[SCAN] tetragonal AlHf2NbO8 in I-4m2: calculated Eg = 2.95 eV
[DFT (PBEsol)] tetragonal Mn3Ag2 in I4/mmm (remark: doubtful): speed of sound (shear waves, polycrystal) = 2.562 km s⁻¹, Debye temperature ΘD from the average sound velocity = 355.9 K